Q: What does r²SCAN+rVV10 on rescaled r²SCAN geometries give for O trapped at a vacancy of Co in CoSi2 [Fm-3m] (O next to 2 Si, including the vacancy's formation, O taken from O2 gas, removed Co referred to the pure element) (remark: not checked against measurements)?
A: The solution energy (without zero-point energy) is -0.23 eV and the solution energy (with zero-point energy from r2SCAN) is -0.21 eV.

Q: What does PBEsol on r²SCAN geometries give for a Mn-on-Hf substitution in HfC [#225] (Δμ_i ≤ 0 and vacancy E_f ≥ 0 as the only bounds on the rich limits, no limits from other compounds) (remark: not checked against measurements)?
A: The solution energy (Hf-rich, Mn from bulk Mn) is 3.05 eV and the solution energy (C-rich, Mn from bulk Mn) is 1.83 eV.

Q: What does PBEsol on r²SCAN geometries give for a Ca-on-Ru substitution in RuSi [#221] (Δμ_i ≤ 0 and vacancy E_f ≥ 0 as the only bounds on the rich limits, no limits from other compounds) (remark: not checked against measurements; may not be converged with the cell's size)?
A: The solution energy (Ru-rich, Ca from bulk Ca) is 3.53 eV and the solution energy (Si-rich, Ca from bulk Ca) is 2.61 eV.

Q: What does r²SCAN+rVV10 on r²SCAN geometries give for an added Rh atom in a-MgAl2O4 (charge state 0, averaged over the lowest-energy site in each cell) (remark: not checked against measurements; a learned potential made the glass)?
A: The solution energy (against bulk Rh) is 3.33 eV and the solution energy (against a free Rh atom) is -2.46 eV.

Task: estimate the PBEsol on r²SCAN geometries result for an extra Co atom in amorphous GeSe (charge +2, Fermi level at mid-gap, mean over cells' lowest sites) (remark: not checked against measurements; a learned potential made the glass).
Answer: solution energy (against bulk Co) 0.06 eV and solution energy (against a free Co atom) -5.76 eV

Q: What does r²SCAN give for interstitial W in Ta5N6 [P63/mcm] (remark: not checked against measurements; the ideal crystal is unstable in this method)?
A: The solution energy (against bulk W) is 3.55 eV.

Q: What does PBEsol on rescaled r²SCAN geometries give for the bound P–vacancy pair, with the vacancy on the Ti site, in TiAlN2 [#141] (P coordinated to 3 N, one Al atom shifted from its own site onto the Ti sublattice, vacancy formation energy included, P referenced to P2 gas and removed Ti to elemental Ti) (remark: not checked against measurements)?
A: The solution energy (without zero-point energy) is 4.67 eV and the solution energy (with zero-point energy from r2SCAN) is 4.71 eV.

Q: What does PBEsol on r²SCAN geometries give for interstitial Ni in Mo3Si [#223] (remark: not checked against measurements)?
A: The solution energy (against bulk Ni) is 4.65 eV.

Q: What does optB86b-vdW on r²SCAN geometries give for interstitial Mg in Ta2C [#164] (remark: not checked against measurements)?
A: The solution energy (against bulk Mg) is 6.93 eV.

Task: estimate the r²SCAN result for a Ge-on-Ti substitution in TiC [#225] (Δμ_i ≤ 0 and vacancy E_f ≥ 0 as the only bounds on the rich limits, no limits from other compounds) (remark: not checked against measurements).
Answer: solution energy (Ti-rich, Ge from bulk Ge) 4.99 eV and solution energy (C-rich, Ge from bulk Ge) 4.19 eV

Task: estimate the r²SCAN on r²SCAN+rVV10 geometries result for one H2 molecule in amorphous phase of As2Se3 (deepest energy well in a single cell, centered 2.9 Å from the closest atom of the undisturbed matrix, with a closest contact of 2.87 Å between H and Se) (remark: not checked against measurements; a learned potential made the glass).
Answer: solution energy (from the free gas, negative if bound) 0.04 eV

Task: estimate the optB86b-vdW on r²SCAN geometries result for a Pd-on-Ni substitution in Ni2Al3 [#164] (remark: not checked against measurements).
Answer: solution energy (against bulk Pd and bulk Ni) -0.17 eV

Q: What does optB86b-vdW on r²SCAN geometries give for Mo on Pd's site in Pd2Si [P-62m] (the lowest of the inequivalent sites) (remark: not checked against measurements)?
A: The solution energy (against bulk Mo and bulk Pd) is 1.75 eV.

Q: What does r²SCAN give for a Be-on-W substitution in WN [#221] (Δμ_i ≤ 0 and vacancy E_f ≥ 0 as the only bounds on the rich limits, no limits from other compounds) (remark: not checked against measurements)?
A: The solution energy (W-rich, Be from bulk Be) is 2.03 eV and the solution energy (N-rich, Be from bulk Be) is 1.07 eV.

Q: What does PBEsol on r²SCAN geometries give for substitutional Be in Ag [#225] (remark: not checked against measurements)?
A: The solution energy (against bulk Be) is 0.69 eV.

Task: estimate the PBEsol on r²SCAN geometries result for La on Al's site in ScAl [Pm-3m] (rich limits set by the pure elements or spontaneous vacancies, ignoring other compounds) (remark: not checked against measurements; may not be converged with the cell's size).
Answer: solution energy (Sc-rich, La from bulk La) 1.67 eV and solution energy (Al-rich, La from bulk La) 2.60 eV